Simulation summary

- AlTaO4 (aluminum tantalum oxide) (P2/c), temperature: 300, grain: 20: r2SCAN LTC in the direction of easiest heat flow at room temperature from the phonon Boltzmann equation at the r2SCAN level 14.17 W/(m·K), r2SCAN BTE phonon thermal conductivity κ_ph in the direction of poorest heat conduction at room temperature 7.94 W/(m·K), κ_L,max/κ_L,min at room temperature (r2SCAN, BTE) 1.79, mean κ_lat at room temperature with no phonon–isotope scattering (r2SCAN phonon BTE) 11.48 W/(m·K), mean relative spectral width of the phonon modes at room temperature from Boltzmann transport theory at the r²SCAN level 1.3 %, ratio of coherence conductivity κ_c to total lattice thermal conductivity κ_L at room temperature (BTE with the r2SCAN functional) 4 %